Simulation summary

r²SCAN+rVV10 predicts that wurtzite GaN with Lu on 4.17% of the cation sites (stress-free, one quasi-random Ga46Lu2N48 cell, uniform polarization reversal through the layered hexagonal structure) (remark: this method missed its lab check; real films switch at far lower fields) has an intrinsic Ec from the steepest slope of the path (forward) of 38.7 MV/cm and an Ec (intrinsic, max. path slope, backward) of 38.7 MV/cm.
DFT-r2SCAN predicts that H segregant at the Ta-terminated Rh(111)/WC-type TaN(0001) coincidence interface (preferred interstitial site, one solute in every 1.00 nm², 16:13 surface cells coincident, 13.9° twist, TaN lattice strained by 1.5% and 1.5%) (remark: not checked against measurements; an idealized interface, with no sites tried inside the TaN) has a solute binding energy relative to an interstitial site in bulk Rh, negative if bound of -0.49 eV.